Calculated properties

The reaction H* + H* → H2(g) (recombinative desorption; both atoms leave one Ge atom) with both atoms from the first of two neighbouring top atoms that aren't dimerised (GeH-H and GeH-H) on Ge(001)-(2×1)-H surface with the in-plane lattice strained −1.5% from its unstrained value (2.48 nm² cell) was studied in transition-state theory on RPBE//r²SCAN+rVV10 (remark: r2SCAN+rVV10 missed its lab check on barriers), where its common logarithm of the reaction rate constant over the barrier (s⁻¹) at T = 300 °C equals 0.7, its common logarithm of the reaction rate constant over the barrier (s⁻¹) at T = 400 °C equals 2.6 and its common logarithm of the reaction rate constant over the barrier (s⁻¹) at T = 500 °C equals 4.1.